DFT-r2SCAN predicts that an Ir atom occupying a Zr lattice site (IrZr) in ZrO2 (zirconium oxide) in P42/nmc has a net atomic charge of Ir from Bader analysis, defect charge state +7 of 2.48 e, a net atomic charge of Ir from Bader analysis, defect charge state +5 of 2.43 e, a net atomic charge of Ir from Bader analysis, defect charge state +2 of 2.34 e, a net atomic charge of Ir from Bader analysis, defect charge state 0 of 1.82 e, a net atomic charge of Ir from Bader analysis, defect charge state -1 of 1.46 e and a net atomic charge of Ir from Bader analysis, defect charge state -3 of 0.57 e.

DFT-r2SCAN gives an Ir atom occupying a Si lattice site (IrSi) in ordered Ge0.25Si0.75 in P-4m2 (an ordered alloy, on the 1c site with 4 Si neighbours at a mean 2.36 Å) (remark: may be far off, from a poor partition) a net atomic charge of Ir from Bader analysis, defect charge state +1 of -1.97 e, a net atomic charge of Ir from Bader analysis, defect charge state 0 of -2.14 e and a net atomic charge of Ir from Bader analysis, defect charge state -1 of -2.17 e.

DFT-r2SCAN predicts that an Ir atom occupying a Zn lattice site (IrZn) in ZnInGaO4 (IGZO) in R3m has a net atomic charge of Ir from Bader analysis, defect charge state +3 of 1.92 e, a net atomic charge of Ir from Bader analysis, defect charge state +2 of 1.65 e and a net atomic charge of Ir from Bader analysis, defect charge state +1 of 1.34 e.